CdMg$_3$S$_4$ [P$\bar{4}$3m]
functional: LDA
computed direct band gap: 2.489 eV

Ga$_2$BaH$_2$ [P$\bar{3}$m1], -3% strain applied along the [0001] axis
functional: vdW-DF-cx
computed electronic band gap: 0.0 eV